First-principles data

PBE gives CuIn (Pm-3m) a density of 8.281 g cm⁻³, a nearest-neighbor distance averaged over all atoms of 2.853 angstrom, an a-axis length of 3.295 angstrom and a minimum pair distance r_min around Cu sites of 2.853 angstrom.